Computed values

Crystal & Symmetry & Functional & Remark & Formation energy [eV/atom] \\
\hline
TiZrN$_2$O & C2/m, No. 12 & MS-B86bl & doubtful: it includes the strain energy of another functional's geometry & -1.9 \\